Calculated properties

## HgZn3Se2Te2 (space group Pm, #6)
r2SCAN results
electron effective mass: 0.08 m_e

## GaAl4As5 (space group I-4, #82), using the GaAl4P5 cell parameters
AM05 results
remark: doubtful
electron effective mass: 0.30 m_e

## LiBiTi2O6 (space group Pmm2, #25)
PBE results
remark: doubtful
electron effective mass: 1.42 m_e

## GeSb2S2Te2, 2D form, -0.8% in-plane biaxial strain
rVV10 results
remark: doubtful
electron effective mass: 0.29 m_e

## NaYGe2O6 (space group P4/mmm, #123)
PBEsol results
electron effective mass: 0.21 m_e

## CuNbWO6 (space group R3, #146)
PBE results
remark: doubtful
electron effective mass: 1.10 m_e

## thortveitite-type YDS, +3% [001] uniaxial strain
PBEsol results
electron effective mass: 0.49 m_e

## HfZrGe2O8 (space group I-4, #82)
AM05 results
electron effective mass: 0.78 m_e

## Mo4SeS7 (space group Cm, #8), ε_biax = +0.75% in the (001) plane
PBE+D3(BJ) results
remark: doubtful
electron effective mass: 0.58 m_e

## SiO2 (silicon(IV) oxide) (space group C222_1, #20), -4.5% (100) biaxial strain, out-of-plane dimension fixed
GLLB-SC results
electron effective mass: 0.57 m_e
experimental value: SiO2 (amorphous): electron mass = 0.5 m_e (film, tunnelling effective mass, thermally grown thin oxide, Fowler-Nordheim tunnelling)

## CsAuO (space group Cmcm)
PBEsol results
electron effective mass: 1.03 m_e

## WMo3S8 (space group P-6m2)
PBE+D3(BJ) results
electron effective mass: 0.59 m_e

## M'-yttrium orthotantalate, -2.25% (001) biaxial strain, out-of-plane dimension fixed
PBEsol results
electron effective mass: 1.70 m_e

## Y2CdSe4 (space group P3m1, #156), external pressure of 0.5 GPa
PBEsol results
electron effective mass: 0.77 m_e

## Pb3Ti2SnO9 (space group Cm, #8), under +3% shear between [001] and [010]
r2SCAN results
electron effective mass: 1.49 m_e

## CdHfMoO6 (space group P312)
LDA+U results
electron effective mass: 1.28 m_e